Computed values

1. fluorite-type AuIn₂: r²SCAN wavelength (dip in reflectance) 690 nm, reflectance (dip in reflectance) 55 %
2. VMo₂ [C2/m]: r²SCAN wavelength (dip in reflectance) 390 nm, reflectance (dip in reflectance) 54 %
3. LaRhSn₃ [P2/m]: r²SCAN wavelength (dip in reflectance) 480 nm, reflectance (dip in reflectance) 43 %
4. Ti₃NiIr₂GaAl₂ [Amm2]: r²SCAN wavelength (dip in reflectance) 400 nm, reflectance (dip in reflectance) 49 %
5. LiSr₂Pt₄Si₃ [P4̄m2]: r²SCAN wavelength (dip in reflectance) 400 nm, reflectance (dip in reflectance) 36 %
6. Ca2Ru2SnSi [P4mm]: r²SCAN wavelength (dip in reflectance) 490 nm, reflectance (dip in reflectance) 36 %
7. Ta2RuSi2 [P4/mbm]: r²SCAN wavelength (dip in reflectance) 740 nm, reflectance (dip in reflectance) 48 %
8. Sc₂Ru₄Al₃ [P3̄m1]: r²SCAN wavelength (dip in reflectance) 410 nm, reflectance (dip in reflectance) 44 %
9. Ti₄NiRh₃ [P4/mmm]: r²SCAN wavelength (dip in reflectance) 560 nm, reflectance (dip in reflectance) 41 %
10. Na3PdAs3 [C2/m]: r²SCAN wavelength (dip in reflectance) 640 nm, reflectance (dip in reflectance) 28 %
11. RuZn₃ [I4/mmm]: r²SCAN wavelength (dip in reflectance) 580 nm, reflectance (dip in reflectance) 46 %
12. Ag₂Au₃Al₂ [C2/m]: r²SCAN wavelength (dip in reflectance) 630 nm, reflectance (dip in reflectance) 62 %
13. LaPd2Ge2 [I4/mmm]: r²SCAN wavelength (dip in reflectance) 400 nm, reflectance (dip in reflectance) 33 %
14. Nd5Si3C [P63/mcm]: r²SCAN wavelength (dip in reflectance) 410 nm, reflectance (dip in reflectance) 36 %
15. ScRh₂Ga [Fm3̄m]: r²SCAN wavelength (dip in reflectance) 500 nm, reflectance (dip in reflectance) 34 %
16. Zr₂ZnIn [P4/mmm]: r²SCAN wavelength (dip in reflectance) 610 nm, reflectance (dip in reflectance) 45 %
17. Y5Pt2Bi [I4/mcm]: r²SCAN wavelength (dip in reflectance) 520 nm, reflectance (dip in reflectance) 35 %
18. Ba4Pt3Ga [Pmm2]: r²SCAN wavelength (dip in reflectance) 440 nm, reflectance (dip in reflectance) 41 %
19. Sc4Zn3Si [R-3m]: r²SCAN wavelength (dip in reflectance) 430 nm, reflectance (dip in reflectance) 48 %
20. Ti₂In [I4/mmm]: r²SCAN wavelength (dip in reflectance) 390 nm, reflectance (dip in reflectance) 45 %
21. Sn₄Te₃Se [Cmmm]: r2SCAN+rVV10 wavelength (dip in reflectance) 500 nm, reflectance (dip in reflectance) 69 %
22. Sr₃Zn₃Ga₈ [Immm]: r²SCAN wavelength (dip in reflectance) 630 nm, reflectance (dip in reflectance) 61 %
23. BaCaPdSi₃ [Fmmm]: r²SCAN wavelength (dip in reflectance) 480 nm, reflectance (dip in reflectance) 34 %
24. ScZrRhPd [F-43m]: r²SCAN wavelength (dip in reflectance) 460 nm, reflectance (dip in reflectance) 28 %